DFT results

Within PBEsol+DMFT, Cs2CuTlF6 in No. 225 (in the Rb2CuTlF6 lattice) is found to have a maximum dynamically screened moment of a d shell in the paramagnetic state of 0.785 μ_B and an instantaneous d-shell moment (maximum over sites) of 0.988 μ_B.

Au2NiSn in No. 160 (under +1.8% shear between [1-100] and [0001]) was studied in PBEsol+DMFT, where its maximum dynamically screened moment of a d shell in the paramagnetic state equals 0.164 μ_B, its instantaneous d-shell moment (maximum over sites) equals 0.973 μ_B and its effective mass enhancement equals 1.456.

Within PBEsol+DMFT, wolframite-type NiMoO4 ((001) plane strained biaxially by -1%) is found to have a maximum dynamically screened moment of a d shell in the paramagnetic state of 1.829 μ_B and an instantaneous d-shell moment (maximum over sites) of 1.881 μ_B.

Within PBEsol+DMFT, La3MnSb5 in No. 193 (in the La3TiSb5 lattice) is found to have a maximum dynamically screened moment of a d shell in the paramagnetic state of 3.307 μ_B and an instantaneous d-shell moment (maximum over sites) of 3.496 μ_B.

FePt2Pd6 in No. 12 (under +4.5% shear between [001] and [010]) was studied in PBEsol+DMFT, where its maximum dynamically screened moment of a d shell in the paramagnetic state equals 3.040 μ_B and its instantaneous d-shell moment (maximum over sites) equals 3.141 μ_B.

Within PBEsol+DMFT, ZrCo2In in No. 225 is found to have a maximum dynamically screened moment of a d shell in the paramagnetic state of 0.480 μ_B, an instantaneous d-shell moment (maximum over sites) of 1.464 μ_B and an effective mass enhancement of 1.977.

Within PBEsol+DMFT, ilmenite LiNbO3 is found to have a maximum dynamically screened moment of a d shell in the paramagnetic state of 0.053 μ_B and an instantaneous d-shell moment (maximum over sites) of 1.365 μ_B.

Within PBEsol+DMFT, VCrIr6 in P4/mmm is found to have a maximum dynamically screened moment of a d shell in the paramagnetic state of 1.177 μ_B, an instantaneous d-shell moment (maximum over sites) of 2.303 μ_B and an effective mass enhancement of 1.641.